First-principles data

Within PBEsol, the (11-20) facet of Tl3AsSe3 (thallium arsenic selenide) (R3m) (9.8 Å film) is found to have a calculated direct gap E_g,dir of 1.028 eV. When bulk Tl3AsSe3 (R3m) is measured, the band gap is 1.3 eV.
a MgPb2SeTe2(110) slab (I4mm) (9.4 Å film) was studied in r²SCAN, where its IP equals 4.66 eV.